DFT results

When CaYAuIn in No. 99 is calculated with DFT-r2SCAN, the elastic stiffness C11 is 88.3 GPa, the elastic stiffness C12 is 36.4 GPa, the elastic stiffness C13 is 44.6 GPa, the elastic stiffness C33 is 75.5 GPa, the elastic stiffness C44 is 37.0 GPa and the elastic stiffness C66 is 36.2 GPa.